First-principles data

- monoclinic Au3Cu5Sn8 (Pm), uniaxial strain ε = +3% along [001]: BLYP density of states within about 0.4 eV of the Fermi energy 0.333 states/eV per atom